First-principles data

With r2SCAN+U, we obtain for lithium nickel oxide (No. 59) a shear modulus of 93 GPa and a Young's modulus of 227 GPa.